Task: estimate the HISS result for Nb at the Si position (NbSi) in α-quartz O2Si (spin-polarized, total moment 2 μB at charge state -1 and 1 μB at charge state -2) (remark: such values missed their lab check).
Answer: relaxation energy (charge -1, from the geometry of charge -2) 3.94 eV

Q: What does HISS give for Ni on Hf's site in monoclinic HfO2 (P21/c) (net spin 2 μB at charge 0 and 1 μB at charge -1) (remark: the spin is unsure; a lower electronic state was found; such values missed their lab check)?
A: The relaxation energy (charge 0, from the geometry of charge -1) is 1.46 eV, the Huang Rhys factor (charge 0, from the geometry of charge -1) is 46, the effective phonon energy (charge 0, along the 0/-1 configuration coordinate) is 27 meV, the relaxation energy (charge -1, from the geometry of charge 0) is 1.45 eV, the Huang Rhys factor (charge -1, from the geometry of charge 0) is 43 and the effective phonon energy (charge -1, along the 0/-1 configuration coordinate) is 29 meV.

Q: What does r2SCAN give for Ge on Ga's site next to interstitial H in wurtzite GaN (P63mc) (net spin 1 μB at charge +1 and 0 μB at charge 0, in a metastable form at charge +1) (remark: one charge is never the lowest (negative U); the pair isn't bound at some charges; such values missed their lab check)?
A: The relaxation energy (charge +1, from the geometry of charge 0) is 0.85 eV, the Huang Rhys factor (charge +1, from the geometry of charge 0) is 22, the effective phonon energy (charge +1, along the +1/0 configuration coordinate) is 35 meV, the relaxation energy (charge 0, from the geometry of charge +1) is 1.13 eV, the Huang Rhys factor (charge 0, from the geometry of charge +1) is 22 and the effective phonon energy (charge 0, along the +1/0 configuration coordinate) is 48 meV.

Q: What does HSE06 give for interstitial Ti in β-Si3N4 (P63/m) (net spin 2 μB at charge +2 and 3 μB at charge +1) (remark: such values missed their lab check)?
A: The relaxation energy (charge +2, from the geometry of charge +1) is 0.51 eV, the Huang Rhys factor (charge +2, from the geometry of charge +1) is 5.5, the effective phonon energy (charge +2, along the +2/+1 configuration coordinate) is 79 meV, the relaxation energy (charge +1, from the geometry of charge +2) is 0.50 eV, the Huang Rhys factor (charge +1, from the geometry of charge +2) is 5.4 and the effective phonon energy (charge +1, along the +2/+1 configuration coordinate) is 76 meV.

Q: What does HISS give for Ca at the Si position (CaSi) in 4H-CSi (at the k site of Si, total magnetic moment 1 μ_B for q = +1 and 2 μ_B for q = 0) (remark: the spin is unsure; may be a broken-symmetry spin state; such values missed their lab check)?
A: The relaxation energy (charge +1, from the geometry of charge 0) is 0.50 eV, the Huang Rhys factor (charge +1, from the geometry of charge 0) is 9.0, the effective phonon energy (charge +1, along the +1/0 configuration coordinate) is 50 meV, the relaxation energy (charge 0, from the geometry of charge +1) is 0.47 eV, the Huang Rhys factor (charge 0, from the geometry of charge +1) is 8.3 and the effective phonon energy (charge 0, along the +1/0 configuration coordinate) is 50 meV.

Q: What does r2SCAN give for the C–As complex (CSi–AsSi) in diamond cubic Si (Fd-3m, No. 227) (spin-polarized, total moment 0 μB at charge state +1 and 1 μB at charge state 0) (remark: the pair isn't bound at some charges; such values missed their lab check)?
A: The relaxation energy (charge +1, from the geometry of charge 0) is 0.48 eV, the Huang Rhys factor (charge +1, from the geometry of charge 0) is 15, the effective phonon energy (charge +1, along the +1/0 configuration coordinate) is 32 meV and the effective phonon energy (charge 0, along the +1/0 configuration coordinate) is 20 meV.